First-principles data

Crystal  Space group  Functional  Remark  Carrier thermal conductivity LσT at 300 K calculated with PBEsol [W/(m·K)]  Ratio of bulk modulus to shear modulus  Longitudinal sound velocity [km s⁻¹]  S-wave velocity VS [km s⁻¹]  Mean sound speed [km s⁻¹]  Debye characteristic temperature [K]  κph,min [W/(m·K)]
EuAg4In8  I4/mmm  r2SCAN  metallic, and in good metals electrons carry most of the heat  28  3.13  3.18  1.51  1.69  178  0.43